First-principles data

DFT-r2SCAN gives Zn2SnO4 (P4122) with Ti on 6.25% of the Zn sites (1.5×10²¹ cm⁻³) (periodic array of neutral dopants, site beside 6 O, at the undoped r2SCAN lattice, site symmetry 2) (remark: not checked against measurements) a mean bond distance between the titanium atom and its first neighbours of 2.063 Å, a shortest Ti nearest-neighbor distance of 2.022 Å, a longest bond distance from Ti to its first coordination shell of 2.142 Å, an off-centre displacement of titanium of 0.03 Å, a total moment μ_tot per dopant of 0.98 μB and a mean bond distance between the atom to be replaced and its first neighbours in the perfect host crystal of 2.123 Å.